{"compound": "α-cristobalite SiO2(101) terminated by 4.9 non-geminal single silanol groups per nm²", "system": "reaction O-SiMe3* + WF6 → O-WF5* + SiMe3F (inhibitor's displacement; following O-H* + SiMe3(NMe2) → O-SiMe3* + HNMe2; the grafted Si is bonded to one O of the surface), 1.63 nm² surface cell", "method": "HSE06-D3(BJ)//r²SCAN+rVV10", "remark": "not checked against measurements", "adsorption energy before reaction (negative if bound) [eV]": -0.45, "energy of the separated products relative to the separated reactants [eV]": -0.29, "energy of reaction from isolated reactants to adsorbed products, before any product desorbs [eV]": -0.84, "energy cost of desorbing the gaseous product from the surface [eV]": 0.54}
{"compound": "otherwise H-covered Si(001)-2×1", "system": "reaction Ga(CH3)3(g) → Ga(CH3)2* + CH3* (dissociative adsorption) at the two atoms of one dimer (bare Ge and bare Ge), 2.36 nm² cell", "method": "rev-vdW-DF2//r²SCAN+rVV10", "remark": "not checked against measurements", "adsorption energy before reaction (negative if bound) [eV]": -0.59, "product energy referenced to the separated reactants [eV]": -2.03}
{"compound": "Si(100)-(2×1), with one H on each dimer atom", "system": "etch step (*Si)2(*SiH)SiH + NH3(g) → (*Si)2SiH(NH2) + *SiH2 (NH3 breaking the Si-Si dimer bond), 1.18 nm² cell", "method": "r²SCAN+rVV10", "remark": "not checked against measurements", "adsorption energy before reaction (negative if bound) [eV]": -0.22, "energy of reaction, separated reactants to product [eV]": -0.35}
{"compound": "Si(001) 2×1 surface, H-terminated away from the reaction site, with one Sn atom in the nearest top-layer site of the same kind not bonded to the reaction site", "system": "reaction Si2H6(g) → SiH3* + SiH3* (dissociative adsorption) at the two atoms of one dimer (bare Si and bare Si), 2.36 nm² surface cell", "method": "r²SCAN+rVV10", "remark": "not checked against measurements", "adsorption energy before reaction (negative if bound) [eV]": -0.46, "product energy referenced to the separated reactants [eV]": -2.68}
{"compound": "hydroxylated TiO2 (anatase) (001), 4.7 terminal OH/nm^2", "system": "reaction O-H* + HfCl4 → O-HfCl3* + HCl (first ligand exchange), 1.28 nm² surface cell", "method": "ωB97M-V//r²SCAN+rVV10", "remark": "not checked against measurements", "adsorption energy before reaction (negative if bound) [eV]": -1.49, "energy of the separated products relative to the separated reactants [eV]": -0.85, "energy of reaction from isolated reactants to adsorbed products, before any product desorbs [eV]": -1.17, "energy cost of desorbing the gaseous product from the surface [eV]": 0.33}
{"compound": "Si(001) 2×1 surface, H-terminated away from the reaction site, with one C atom in the nearest top-layer site of the same kind not bonded to the reaction site", "system": "reaction B2H6(g) → BH3* + BH3(g) (dissociative adsorption) at the two atoms of one dimer (bare Si and bare Si), 2.36 nm² surface cell", "method": "RPBE//r²SCAN+rVV10", "remark": "not checked against measurements", "adsorption energy before reaction (negative if bound) [eV]": 0.18, "energy of the separated products relative to the separated reactants [eV]": 0.13}
{"compound": "clean GaAs (111)B substrate with the (2×2) surface structure", "system": "reaction H2(g) → H* + H* (dissociative adsorption) at two atoms of one trimer (bare As and bare As), 1.66 nm² surface cell", "method": "rev-vdW-DF2//r²SCAN+rVV10", "remark": "not checked against measurements", "adsorption energy before reaction (negative if bound) [eV]": -0.06, "product energy referenced to the separated reactants [eV]": 0.27}
{"compound": "β-ZrF4(100) with one extra ZrF4 unit", "system": "ligand transfer F* + Hacac → acac* + HF, which hands acac to the added Zr atom (originally bonded to 6 F), 1.54 nm² surface cell", "method": "ωB97M-V//r²SCAN+rVV10", "remark": "not checked against measurements", "adsorption energy before reaction (negative if bound) [eV]": -1.69, "energy of reaction from isolated reactants to desorbed products, with the surface in its most stable structure found [eV]": -0.94}
{"compound": "hydroxylated monoclinic-phase HfO2 (001), bridging OH site density 7.6 per nm²", "system": "reaction O-H* + Si2Cl6 → O-Si(SiCl3)Cl2* + HCl (first ligand exchange; SiCl3 = trichlorosilyl), 1.06 nm² surface cell", "method": "RPBE//r²SCAN+rVV10", "remark": "not checked against measurements", "adsorption energy before reaction (negative if bound) [eV]": 0.25, "reaction energy ΔE, separated reactants → separated products, at the most favorable site found [eV]": 0.14}
{"compound": "clean Si0.25Ge0.75(001)-(2×1) strained to Si (−3.0%)", "system": "reaction AsH3(g) → AsH2* + H* (dissociative adsorption) at the two atoms of one dimer (bare Si and bare Si), 2.36 nm² surface cell", "method": "HSE06-D3(BJ)//r²SCAN+rVV10", "remark": "not checked against measurements; one random arrangement of the alloy", "adsorption energy before reaction (negative if bound) [eV]": -1.12, "product energy referenced to the separated reactants [eV]": -2.51}
{"compound": "Ge(111), with one H on each top Ge atom", "system": "etch step (*Ge)3GeH + H2O(g) → (*Ge)3Ge(OH) + H2(g) (H2O replacing H), 1.25 nm² cell", "method": "HSE06-D3(BJ)//r²SCAN+rVV10 with a CCSD(T) cluster correction", "remark": "not checked against measurements", "reactant adsorption energy (negative if bound) [eV]": -0.10, "ΔE_rxn with reactants and products at infinite separation [eV]": 0.07, "ΔE_rxn from isolated reactants to adsorbed products (before desorption) [eV]": 0.00, "energy required to desorb the volatile reaction product [eV]": 0.06}
{"compound": "hydroxylated monoclinic ZrO2(-111), with 4.5 bridging OH per nm²", "system": "reaction O-H* + SiMe3(NMe2) → O-SiMe3* + HNMe2 (first ligand exchange), 1.33 nm² cell", "method": "r²SCAN+rVV10", "remark": "not checked against measurements", "adsorption energy before reaction (negative if bound) [eV]": -0.88, "energy of the separated products relative to the separated reactants [eV]": -1.01, "energy of reaction from isolated reactants to adsorbed products, before any product desorbs [eV]": -1.48, "energy cost of desorbing the gaseous product from the surface [eV]": 0.47}
{"compound": "bare Mo(110)", "system": "etch step CF4(g) → CF3 (on 3 Mo) + F (on 3 Mo) (CF4 breaking its C-F bond), 1.12 nm² cell", "method": "RPBE//r²SCAN+rVV10", "remark": "not checked against measurements", "adsorption energy before reaction (negative if bound) [eV]": 0.16, "energy of reaction, separated reactants to product [eV]": -1.01}
{"compound": "Ru(0001), with a quarter layer of O in hcp hollows (2×2)", "system": "etch step HBr(g) → Br (on 1 Ru) + H (on 1 O) (HBr splitting its H-Br bond, starting over Ru and O), 1.01 nm² surface cell", "method": "rev-vdW-DF2//r²SCAN+rVV10", "remark": "not checked against measurements", "adsorption energy before reaction (negative if bound) [eV]": -0.70, "energy of reaction, separated reactants to product [eV]": -1.28}
{"compound": "TiN(100) surface without adsorbates", "system": "reaction MoO2Cl2 → MoO2Cl* + Cl* (dissociative adsorption), 1.16 nm² surface cell", "method": "rev-vdW-DF2//r²SCAN+rVV10", "remark": "not checked against measurements", "adsorption energy before reaction (negative if bound) [eV]": -4.15, "product energy referenced to the separated reactants [eV]": -3.52}
{"compound": "AlN(10-10) fully covered by NH2 on the top Al sites and H on the top N sites, one per site", "system": "reaction N-AlMe(OiPr)* + H → N-Al(OiPr)(CH2)* + H2 (hydrogen abstraction by a radical; following N-H* + AlMe2(OiPr) → N-AlMe(OiPr)* + CH4; the grafted Al is bonded to one N and one NH2 of the surface), 0.93 nm² surface cell", "method": "RPBE//r²SCAN+rVV10", "remark": "not checked against measurements", "adsorption energy before reaction (negative if bound) [eV]": -0.03, "energy of the separated products relative to the separated reactants [eV]": -0.31, "energy of reaction from isolated reactants to adsorbed products, before any product desorbs [eV]": -0.29, "energy cost of desorbing the gaseous product from the surface [eV]": -0.02}
{"compound": "hydroxylated hexagonal La2O3(0001) with a surface OH concentration of 10.0 × 10¹⁴ cm⁻²", "system": "reaction O-H* + AlCl3 → O-AlCl2* + HCl (first ligand exchange), 1.20 nm² surface cell", "method": "ωB97M-V//r²SCAN+rVV10", "remark": "not checked against measurements", "adsorption energy before reaction (negative if bound) [eV]": -3.61, "energy of the separated products relative to the separated reactants [eV]": -2.44, "energy of reaction from isolated reactants to adsorbed products, before any product desorbs [eV]": -2.87, "energy cost of desorbing the gaseous product from the surface [eV]": 0.43}
{"compound": "otherwise H-covered Ge(001)-2×1", "system": "reaction Si2H6(g) → SiH3* + SiH3* (dissociative adsorption; SiH3 goes to the Ge atom and SiH3 to the Sn atom) at the two atoms of one dimer (bare Ge and bare Sn), 2.56 nm² cell", "method": "HSE06-D3(BJ)//r²SCAN+rVV10 with a ωB97M-V cluster correction", "remark": "not checked against measurements", "adsorption energy before reaction (negative if bound) [eV]": -0.57, "product energy referenced to the separated reactants [eV]": -2.00}
{"compound": "HfF4(100) carrying one additional HfF4 formula unit", "system": "ligand transfer F* + SiCl4 → Cl* + SiFCl3, which hands Cl to the added Hf atom (originally bonded to 6 F), 1.52 nm² surface cell", "method": "r²SCAN+rVV10", "remark": "not checked against measurements", "adsorption energy before reaction (negative if bound) [eV]": -0.61, "ΔE (separated reactants → separated products) [eV]": -0.09, "energy of reaction from the isolated reactants to the adsorbed products, without desorption [eV]": -0.77, "desorption energy of the gaseous reaction product [eV]": 0.68, "energy of reaction from isolated reactants to desorbed products, with the surface in its most stable structure found [eV]": -0.29}
{"compound": "β-Si3N4(0001) with NH2 and NH coverages of 6.0 and 6.0 nm⁻²", "system": "etch step (*N)2(*NH)SiF + H2O(g) → (*N)2SiF(OH)···*NH2 (H2O adding across the Si-N back bond (to *NH); biaxially strained by +4%), 1.62 nm² surface cell", "method": "HSE06-D3(BJ)//r²SCAN+rVV10 with a CCSD(T) cluster correction", "remark": "not checked against measurements", "reactant adsorption energy (negative if bound) [eV]": -0.39, "relative energy of the product (separated reactants = 0) [eV]": 0.58}
{"compound": "bare Si(001)-2×1 surface with one As atom buried just below the reaction site", "system": "reaction SiH2Cl2(g) → SiHCl2* + H* (dissociative adsorption) at the two atoms of one dimer (bare Si and bare Si), 2.36 nm² surface cell", "method": "RPBE//r²SCAN+rVV10", "remark": "not checked against measurements", "adsorption energy before reaction (negative if bound) [eV]": 0.16, "product energy referenced to the separated reactants [eV]": -1.41, "reaction energy relative to the separated reactants, product at the best site found [eV]": -1.40}
{"compound": "amorphous InGaZnO4 with an areal OH density of 6.9 groups/nm²", "system": "reaction O-GaEt2* + H2O → O-GaEt(OH)* + C2H6 (co-reactant's ligand exchange; following O-H* + GaEt3 → O-GaEt2* + C2H6; the grafted Ga is bonded to two O of the surface), 1.16 nm² surface cell", "method": "r²SCAN+rVV10", "remark": "not checked against measurements; one patch of a glass that a learned potential made; other bonds change too", "adsorption energy before reaction (negative if bound) [eV]": -0.89}
{"compound": "adsorbate-free GaN(10-10)", "system": "reaction AlCl3(g) → AlCl2* + Cl* (dissociative adsorption; AlCl2 goes to the Ga atom and Cl to the N atom) at two bonded surface atoms (bare Ga and bare N), 1.32 nm² surface cell", "method": "r²SCAN+rVV10", "remark": "not checked against measurements", "adsorption energy before reaction (negative if bound) [eV]": -3.42, "product energy referenced to the separated reactants [eV]": 0.67, "reaction energy relative to the separated reactants, product at the best site found [eV]": -3.56}